DFT results

[CAM-B3LYP] In7As3Sb4 (space group Cm), neutral In vacancy (site 6 of 7), 42-atom cell: computed energy of the lowest unoccupied state relative to the highest occupied state = 0.000 eV, largest atomic spin magnetic moment = 0.113 μ_B
[N12] Sc2PBi (space group R3m), neutral bismuth self-interstitial, 28-atom cell: density of electronic states g(E) within roughly 0.4 eV on either side of the Fermi level = 0.521 states/eV per atom
[rVV10] WTa3Se8 (space group Cm), neutral vacant selenium site (site 4 of 8), 36-atom cell: density of electronic states g(E) within roughly 0.4 eV on either side of the Fermi level = 0.384 states/eV per atom
[r²SCAN+rVV10] MnCaBaTe3 (space group Cmcm), neutral manganese on the tellurium site (6-fold site), 36-atom cell (remark: not the ground state): computed widest band gap in the vicinity of the Fermi level = 0.570 eV, computed energy of the lowest unoccupied state relative to the highest occupied state = 0.405 eV
[SevenNet-l3i5 (machine-learned potential)] Al7AuSr2 (space group P4mm), gallium dopant on an aluminum site (site 1 of 5), 1 in 28: substitution energy = -0.2 eV
[DFT-HSE06] (100) Ni3Fe7 surface (space group C2/m), 18.8 Å film: work function = 4.2 eV
[DFT-PBEsol] Ru3Nb5 (space group P4/mmm): computed bandgap = 0.0 eV
[HSE06+D3(BJ)] V2SnPtSe8 (space group C2/m): density of electronic states g(E) within roughly 0.4 eV on either side of the Fermi level = 0.396 states/eV per atom, spin polarization near EF = 37.19 %, largest atomic spin magnetic moment = 1.843 μ_B
[DFT-PBEsol] Pd5Au6 (space group C2/m), Cd substituting for Pd (next to 6 Au and 6 Pd), 1 in 15: substitution energy = -0.9 eV
[r²SCAN+SOC] (110) ZrSc3 surface (space group P4/mmm), 6.8 Å film (remark: doubtful: it includes the strain energy of another functional's geometry): surface energy = 1.3 J/m2
[vdW-DF-cx] (001) Pt4Rh3Cr2 surface (space group C2/m), 15.3 Å film (remark: not the ground state): net magnetization = 0.4 μB per atom
[DFT-PBEsol] ordered In0.7Ga0.1Al0.2P0.6As0.4 (space group C2) (remark: doubtful: it relaxed to a cell whose proportions differ from the given one's by over 8%): ΔEf = -0.3 eV atom⁻¹
[DFT-HSE06] Co4Rh7RuMo4 (space group Fmm2): density of electronic states g(E) within roughly 0.4 eV on either side of the Fermi level = 0.625 states/eV per atom, energy of mixing ΔE_mix (reference states: MoRu2Co and MoRh2Co, both in space group Pmm2) = 194.5 meV per atom
[DFT-HSE06] GaIn2BP4 (space group Pm), neutral lithium at an interstitial site, 32-atom cell (remark: doubtful): M_tot per cell = 1 μ_B
[PBEsol+D3(BJ)] (101) CuAg9 surface (space group P4/mmm), 11.3 Å film: density of electronic states g(E) within roughly 0.2 eV on either side of the Fermi level = 0.296 states/eV per atom
[DFT-HSE06] (010) Sr3SeTe2 surface (space group Immm), 13.0 Å film: computed bandgap = 2.7 eV
[DFT-r2SCAN] (100) HgBeS2 surface (space group Pna21), 9.6 Å film: ionization potential (IP) = 6.3 eV
[SCAN+rVV10] Al5GaAs4Sb2 (space group P3m1), neutral vacant arsenic site (site 3 of 4), 48-atom cell (remark: doubtful: the moment doesn't fit the electron count, so bands are partly filled on this k-mesh): M_tot per cell = 0.777 μ_B, largest atomic spin magnetic moment = 0.056 μ_B
[MS-PBEl] CuPd8Y3 (space group Cm): density of electronic states g(E) within roughly 0.4 eV on either side of the Fermi level = 0.534 states/eV per atom
[DFT (LDA)] (001) Ga2Ir4SrGe4 surface (space group I-42m), 13.4 Å film: work function = 4.7 eV
[MS0] ZnMg4Ca2, slab model of the (0001) surface, about 15 Å thick (on the ordered crystal's own axes), with Li for the outermost Mg: density of electronic states g(E) within roughly 0.2 eV on either side of the Fermi level = 0.572 states/eV per atom
[DFT-PBEsol] (110) Ga4PdLa surface (space group Cmcm), 12.5 Å film: mean NN distance = 2.621 Å, z_max − z_min of the slab's atomic positions = 11.30 Å, shortest nearest-neighbor distance = 2.418 Å
[DFT-HSE06] TaRuRhGe, (100) film, about 8 Å thick, with Ir for the outermost Rh: work function = 4.8 eV
[WC] (10-10) Ga3RuY3Ge2 surface (space group P-62m), 17.9 Å film: density of electronic states g(E) within roughly 0.2 eV on either side of the Fermi level = 0.466 states/eV per atom